Computed values

We ran PBEsol on FeCoNi₆ in Cmcm (ε_biax = -0.5% in the (010) plane) and found that its largest Ni–ligand distance in the first coordination shell is 2.477 Å and its perpendicular strain ε_⊥ along the (010) normal is 0.587 %.